crystal; symmetry; functional; result
Sn6Sb2AsTe3; C2/m; r²SCAN+rVV10; "mean Sn Bader volume 24.8 Å3; mean Sb Bader volume 32.1 Å3; mean As Bader volume 27.3 Å3; mean Te Bader volume 35.3 Å3"
Ti2MoSn; P4/mmm; r2SCAN meta-GGA; "per-atom electron population of the occupied Ti(3d) states 2.9; mean energy of the filled titanium 3d states measured from the Fermi level -1.75 eV; per-atom electron population of the occupied Mo(4d) states 5.5; mean energy of the filled molybdenum 4d states measured from the Fermi level -1.88 eV; per-atom electron population of the occupied Sn(5s) states 1.3; mean energy of the filled tin 5s states measured from the Fermi level -8.66 eV"
P4S6; P21/m; r²SCAN+rVV10; "hole effective mass along [010] 1.2 m_e; hole effective mass at 6° from the normal to the ab plane 1.4 m_e; mh at 6° to [100] 5.0 m_e"
FeZn2Ga; I4/mmm; r2SCAN meta-GGA; "average net Bader charge per Fe atom 0.01 e; average net Bader charge per Zn atom 0.00 e; average net Bader charge per Ga atom 0.00 e"
BaFe2(PO4)2; P1; r²SCAN+U; atomic volume 12.4 Å3/atom
Ba3Pt7Sn2; R-3m; r2SCAN meta-GGA; "ε′(633 nm) -5.0; imaginary part of the dielectric function at 633 nm 17"
Ag2MgCl5; C2/m; r²SCAN+rVV10; "Vzz at the Ag nucleus -4.48 ×10²¹ V/m²; asymmetry parameter of the electric field gradient at Ag 0.57; Vzz at the Mg nucleus 0.69 ×10²¹ V/m²; asymmetry parameter of the electric field gradient at Mg 0.69; magnitude of the Mg quadrupole coupling constant 3.30 MHz; highest Mg NQR frequency 0.919 MHz"
La2BiInO7; Imma; r2SCAN meta-GGA; "density of states effective mass for electrons 0.45 m_e; effective density of states in the conduction band at 300 K 7.5e+18 per cm³; CB1–CB2 separation 1.61 eV; hole mass 1.4 m_e; effective hole mass for density of states calculations 1.6 m_e; VB effective density of states at 300 K 5e+19 per cm³"